1. Sr3Al2Ge4 (C2/m), (110) surface, 11.8 Å film: r2SCAN+D3(BJ) (remark: doubtful: the differences between the cells may be largely numerical noise or rounding) work function 3.09 eV
2. WMoSTe3 (P21/m): rev-vdW-DF2 (remark: doubtful) electron effective mass 0.64 electron masses